First-principles data

According to r2SCAN+U+rVV10, orthorhombic TiI2Cl (space group Cmcm) has an unsigned on-site spin magnetic moment (Ti, w/ SOC) of 0.79 Bohr magnetons. According to r2SCAN, epsilon-magnesium hydroxyphosphate has a hydrogen 1s occupation number per atom of 0.3, a DOS-weighted average of E − E$_{VBM}$ over occupied H 1s states of -4.82 eV, a phosphorus 3p occupation number per atom of 1.0, a DOS-weighted average of E − E$_{VBM}$ over occupied P 3p states of -4.79 eV, an oxygen 2p occupation number per atom of 5.2 and a DOS-weighted average of E − E$_{VBM}$ over occupied O 2p states of -2.45 eV. At the r2SCAN level, La6RuGa3 (space group P21/c) shows a worst-axis ρ$_{0λ}$ of 43.1 ×10⁻¹⁶ Ω m². At the r2SCAN level, MgZrAuZn (space group F-43m) shows an intensity reflection coefficient at 450 nm of 43 %, an intensity reflection coefficient at 550 nm of 47 %, an intensity reflection coefficient at 633 nm of 51 % and an intensity reflection coefficient at 650 nm of 52 %. According to r2SCAN+U, orthorhombic TbNi(SO4)(OH)3 (space group Pnma) has a mean-field transition temperature T$_{MF}$ without 4f moments of 28 K and a Weiss temperature neglecting the 4f magnetic moments of -27 K. At the r2SCAN+rVV10 level, K$_{4}$NaI$_{5}$ (space group R$\bar{3}$m) shows an electron effective mass of 0.33 m_0. At the r2SCAN level, SrLaRh$_{2}$N$_{2}$ (space group P$\bar{4}$m2) shows a compression modulus of 119 GPa. According to r2SCAN, Sc$_{5}$Mg$_{2}$RhPt$_{2}$ (space group P4/mbm) has a DOS at the Fermi level of 0.69 per eV per atom. At the r2SCAN+U shifted to the HSE06 gap level, bismuth ferrite (space group P4mm) shows an energy at which direct absorption first reaches 1 per micrometre of 3.48 eV, a theoretical absorption edge offset above E$_{g}$ of 0.74 eV, an energy at which direct absorption first reaches 10 per micrometre of 3.92 eV, an α$_{dir}$(589 nm) of 0.00 per μm and a limiting efficiency of a 0.5-micrometre-thick solar cell based on the direct absorption spectrum of 1.1 %. According to r2SCAN+rVV10, silver antimony selenide (space group C2/c) has a m*$_{h}$ (18° off [101]) of 0.39 m_0, a hole mass along the b-axis of 0.68 m_0 and a m*$_{h}$ (20° off [10$\bar{1}$]) of 1.2 m_0. At the r2SCAN+U level, KCeCoF$_{6}$ (space group P$\bar{3}$1c) shows a conduction-band density-of-states effective mass of 35 m_0, a CB effective density of states at 300 K of 5.1e+21 cm^-3, a splitting between the lowest CB and the next like-spin CB of 0.00 eV, a separation between E$_{c}$↑ and E$_{c}$↓ of 0.12 eV, an effective hole mass for density of states calculations of 37 m_0 and a N$_{v}$ at 300 K of 5.6e+21 cm^-3. According to r2SCAN, ScV$_{3}$O$_{9}$ (space group C2/c) has an electron effective mass along b of 1.6 m_0, an electron effective mass at 2° from the c axis of 1.7 m_0 and an electron effective mass at 2° from the normal to the bc plane of 3.7 m_0. At the r2SCAN level, BaAg$_{3}$Ga$_{2}$ (space group C2/m) shows an EFG V$_{zz}$ (Ba) of -4.16 ×10²¹ V/m², an asymmetry parameter of the electric field gradient at Ba of 0.73, an absolute value of eQV_zz/h at the barium nucleus of 23.7 MHz and a position of the highest-frequency peak in the barium NQR spectrum of 12.9 MHz. At the r2SCAN+rVV10 level, LaBi3 (space group I4/mmm) shows an unscreened Drude plasma frequency ħω_p of 6.29 eV, a lowest bare plasma energy over all polarisations of 5.28 eV, a lowest plasmon excitation energy of 13.03 eV, a localised surface plasmon Q factor (−ε$_{1}$/ε$_{2}$) for 633 nm light of 0.64, a solar energy absorption of an opaque layer of 30 % and a T$_{vis}$ of a 10 nm film of 26 %. According to r2SCAN+rVV10, RbPuSeS (space group R3m) has an average partial charge on rubidium by Bader partitioning of 0.79 e, an average partial charge on plutonium by Bader partitioning of 1.78 e, an average partial charge on selenium by Bader partitioning of -1.26 e and an average partial charge on sulfur by Bader partitioning of -1.32 e. At the r2SCAN level, Ba2MgPd2 (space group C2/m) shows an average partial charge on barium by Bader partitioning of 1.09 e, an average partial charge on magnesium by Bader partitioning of 1.30 e and an average partial charge on palladium by Bader partitioning of -1.74 e. At the r2SCAN level, YAgSe$_{2}$ (space group P2$_{1}$2$_{1}$2$_{1}$) shows a compression modulus of 57 GPa. At the r2SCAN level, MnTiVSe$_{2}$S$_{2}$ (space group Cm) shows an electron effective mass along b of 0.66 m_0, an effective electron mass at 3° to the a direction of 4.2 m_0 and an electron effective mass at 3° from c* of 20 m_0. According to r2SCAN, Cu$_{9}$O$_{2}$(PO$_{4}$)$_{4}$(OH)$_{2}$ (space group P$\bar{1}$) has an electron effective mass at 12° from c* of 12 m_0, an electron m* at 16° relative to [1$\bar{1}$0] of 17 m_0 and an electron m* at 7° relative to [110] of 19 m_0. According to r2SCAN, V4CuAlC2 (space group P-6m2) has an avg. Bader vol. (V) of 9.8 Å³, an avg. Bader vol. (Cu) of 16.2 Å³, an avg. Bader vol. (Al) of 16.7 Å³ and an avg. Bader vol. (C) of 10.3 Å³. According to r2SCAN+U, SrLa$_{3}$Fe$_{4}$O$_{12}$ (space group Pm) has a net spin moment of 0.00 Bohr magnetons per atom. According to r2SCAN, ZrNb$_{2}$As (space group Cmcm) has a volume-normalised absorption cross-section of a small spherical particle in water over 400–700 nm of 12 μm²/μm³ and a volume-normalised absorption cross-section of a small spherical particle in water over 700–1350 nm of 4.3 μm²/μm³. At the r2SCAN level, KCaSiO$_{3}$(OH) (space group P2$_{1}$) shows a potassium 3p occupation number per atom of 5.9, a DOS-weighted average of E − E$_{VBM}$ over occupied K 3p states of -11.30 eV, a hydrogen 1s occupation number per atom of 0.4, a DOS-weighted average of E − E$_{VBM}$ over occupied H 1s states of -6.68 eV, a silicon 3p occupation number per atom of 0.9 and a DOS-weighted average of E − E$_{VBM}$ over occupied Si 3p states of -3.46 eV. According to r2SCAN+rVV10, C$_{8}$H$_{20}$I$_{4}$N$_{2}$Pb (space group P2$_{1}$/c) has an average partial charge on nitrogen by Bader partitioning of -1.12 e, an average partial charge on hydrogen by Bader partitioning of 0.15 e, an average partial charge on lead by Bader partitioning of 1.00 e, an average partial charge on carbon by Bader partitioning of 0.09 e and an average partial charge on iodine by Bader partitioning of -0.61 e. According to r2SCAN, Ca$_{2}$Cu$_{3}$AuSn$_{4}$ (space group P$\bar{4}$m2) has a copper 3d occupation number per atom of 9.8, a centroid of the occupied Cu 3d PDOS (E$_{F}$ = 0) of -3.28 eV, a gold 5d occupation number per atom of 9.7, a centroid of the occupied Au 5d PDOS (E$_{F}$ = 0) of -5.18 eV, a tin 5s occupation number per atom of 1.6 and a centroid of the occupied Sn 5s PDOS (E$_{F}$ = 0) of -7.52 eV. According to r2SCAN+U+rVV10, CsYCoCl6 (space group C2) has a conduction-band density-of-states effective mass of 11 m_0, a CB effective density of states at 300 K of 9.7e+20 cm^-3, a splitting between the lowest CB and the next like-spin CB of 0.61 eV, a separation between E$_{c}$↑ and E$_{c}$↓ of 1.60 eV, a hole effective mass of 8.5 m_0 and an effective hole mass for density of states calculations of 6.5 m_0. According to r2SCAN, Na$_{2}$PbSnF$_{6}$ (space group R3) has a NN Sn–F separation of 2.14 angstrom, a NN Na–F separation of 2.22 angstrom and a NN Pb–F separation of 2.29 angstrom. According to r2SCAN, TaW8 (space group I4/mmm) has a formation energy of -0.05 eV/atom. At the r2SCAN + SOC level, Cs$_{3}$PbCd$_{2}$Cl$_{9}$ (space group P$\bar{3}$m1) shows a valence-band spin splitting Δ$_{v}$ of 0.00 meV, a spin-splitting parameter α of the valence band of 0.00 eV Å, a magnitude of the conduction-band spin splitting of 0.00 meV and a conduction band spin splitting parameter α$_{c}$ of 0.00 eV Å. According to r2SCAN+rVV10, RbPa$_{3}$S$_{6}$ (space group P2$_{1}$/m) has a worst-axis ρ$_{0λ}$ of 379 ×10⁻¹⁶ Ω m² and a spin polarization of the current of 100 %. At the r2SCAN level, La3RhIrPtSn3 (space group P-6) shows an avg. Bader vol. (La) of 21.2 Å³, an avg. Bader vol. (Rh) of 21.6 Å³, an avg. Bader vol. (Ir) of 27.0 Å³, an avg. Bader vol. (Pt) of 27.5 Å³ and an avg. Bader vol. (Sn) of 23.5 Å³. At the r2SCAN+rVV10 level, Cs$_{3}$BAs$_{2}$ (space group C2/c) shows a bulk modulus divided by modulus of rigidity of 2.31, a P-wave velocity V$_{P}$ of 2.52 km/s, a transverse speed of sound of 1.32 km/s, a mean sound velocity v$_{m}$ of 1.48 km/s, a T$_{D}$ of 130 K and a κ$_{ph}$,min of 0.25 W/m·K.